Crystal & Space group & Theory & Result \\
\hline
tetragonal LaTcSiN & P4/nmm & r2SCAN & volume 16.7 Å³ per atom \\
monoclinic Y3GaS & P2_1/m & r2SCAN+rVV10 & quadrupole coupling size (S) 1.77 MHz; highest NQR line (S) 0.884 MHz \\
orthorhombic YbPtSi & Pnma & r2SCAN & bulk modulus 126 GPa \\
tetragonal Ca2YAg3 & P4/mmm & r2SCAN & colour CIELAB (L*) 78; colour CIELAB (a*) -1; colour CIELAB (b*) 11; colour CIELAB (C*) 11 \\
BaY4S6 & Cmcm & r2SCAN & electrons per atom (filled shells, Ba 5p) 6.0; band centre from the Fermi level (filled shells, Ba 5p) -14.06 eV; electrons per atom (filled shells, Y 4d) 2.0; electrons per atom (filled shells, S 3p) 4.8; band centre from the Fermi level (filled shells, S 3p) -4.53 eV \\
monoclinic CaYP7O20 & C2/c & r2SCAN + spin-orbit coupling & valence spin splitting 0.00 meV; valence spin splitting coefficient α 0.00 eV Å; conduction spin splitting 0.00 meV; conduction spin splitting coefficient α 0.00 eV Å \\
orthorhombic Ca2Cu9Zn3 & C222 & r2SCAN & resistivity times mean free path along worst axis 12.7 ×10⁻¹⁶ Ω m² \\
tetragonal BaSr2Mg3 & P4/mmm & r2SCAN & absorption of a small sphere in water (400 to 700 nm) 32 μm²/μm³; absorption of a small sphere in water (700 to 1350 nm) 10 μm²/μm³ \\
tetragonal ordered Na0.5Li0.5TlCl4 & I-4 & r2SCAN+rVV10 & electron mass (in the ab plane) 0.51 m_e; electron mass (along c) 0.63 m_e \\
Sr2CaPd2 & P4/mbm & r2SCAN & plasma frequency 1.57 eV; rms Fermi velocity 3.50 ×10⁵ m/s; resistivity times mean free path 73.2 ×10⁻¹⁶ Ω m²; lowest plasma frequency 1.50 eV; highest plasma frequency 1.61 eV; resistivity times mean free path along best axis 72.9 ×10⁻¹⁶ Ω m² \\
tetragonal Cs2NiICl6 & I4/mmm & r2SCAN+U+rVV10 & formation energy -1.25 eV per atom \\
orthorhombic Y3CBi & Cmmm & r2SCAN & calculated band gap with spin-orbit coupling 0.00 eV \\